HSE06-D3(BJ)//r²SCAN+rVV10 gives a neutral Te atom on As's site in clean GaAs(111)B-(2×2) surface (1.66 nm² slab cell) (remark: r2SCAN+rVV10 missed its lab check; the dopant has lost some of that site's bonds) a segregation energy from the fifth atomic layer to the top atomic layer (a site that bears an adatom) (negative if favourable) of -0.83 eV.

RPBE//r²SCAN+rVV10 predicts that a neutral As atom on N's site in clean AlN(000-1)-(2×2) surface with Al adatoms (1.00 nm² slab cell) (remark: r2SCAN+rVV10 missed its lab check) has a segregation energy from the fifth atomic layer to the top atomic layer (a site that bears an adatom) (negative if favourable) of -3.36 eV, a segregation energy from the fifth atomic layer to the top atomic layer (a threefold site) (negative if favourable) of -2.72 eV and a segregation energy from the fifth atomic layer to the third atomic layer (negative if favourable) of -1.86 eV.